{"formula": "Cu8Ag", "sg": "I4/mmm", "xc": "DFT (r2SCAN)", "mean Bader charge (Cu) [e]": 0.01, "mean Bader charge (Ag) [e]": -0.09}
{"formula": "YMn4S8", "sg": "R-3m", "xc": "DFT (r2SCAN)", "mean Bader charge (Y) [e]": 2.05, "mean Bader charge (Mn) [e]": 1.34, "mean Bader charge (S) [e]": -0.93}
{"formula": "MnFeCoGe", "sg": "F-43m", "xc": "DFT (r2SCAN)", "mean Bader charge (Mn) [e]": 0.37, "mean Bader charge (Fe) [e]": 0.16, "mean Bader charge (Co) [e]": -0.16, "mean Bader charge (Ge) [e]": -0.37}
{"formula": "Y2CSb", "sg": "P63/mmc", "xc": "DFT (r2SCAN)", "mean Bader charge (Y) [e]": 1.75, "mean Bader charge (C) [e]": -2.31, "mean Bader charge (Sb) [e]": -1.19}
{"formula": "YCu8In3", "sg": "R3m", "xc": "DFT (r2SCAN)", "mean Bader charge (Y) [e]": 1.64, "mean Bader charge (Cu) [e]": -0.29, "mean Bader charge (In) [e]": 0.22}
{"formula": "Ca3BiTe4", "sg": "I4/mmm", "xc": "r2SCAN+rVV10", "mean Bader charge (Ca) [e]": 1.48, "mean Bader charge (Bi) [e]": 0.50, "mean Bader charge (Te) [e]": -1.24}
{"formula": "BaMgPt", "sg": "P4/nmm", "xc": "DFT (r2SCAN)", "mean Bader charge (Ba) [e]": 1.13, "mean Bader charge (Mg) [e]": 1.48, "mean Bader charge (Pt) [e]": -2.60}
{"formula": "AgSn5", "sg": "Cmmm", "xc": "DFT (r2SCAN)", "mean Bader charge (Ag) [e]": -0.16, "mean Bader charge (Sn) [e]": 0.03}
{"formula": "Sc3Ge7", "sg": "Cmmm", "xc": "DFT (r2SCAN)", "mean Bader charge (Sc) [e]": 1.49, "mean Bader charge (Ge) [e]": -0.64}
{"formula": "MnGa4Al", "sg": "I4/mcm", "xc": "DFT (r2SCAN)", "mean Bader charge (Mn) [e]": -0.50, "mean Bader charge (Ga) [e]": -0.18, "mean Bader charge (Al) [e]": 1.21}
{"formula": "WICl3", "sg": "C2/m", "xc": "r2SCAN+U+rVV10", "mean Bader charge (W) [e]": 1.89, "mean Bader charge (I) [e]": -0.24, "mean Bader charge (Cl) [e]": -0.55}
{"formula": "LiPbMgCl5", "sg": "C2/c", "xc": "r2SCAN+rVV10", "mean Bader charge (Li) [e]": 0.89, "mean Bader charge (Pb) [e]": 1.40, "mean Bader charge (Mg) [e]": 1.74, "mean Bader charge (Cl) [e]": -0.81}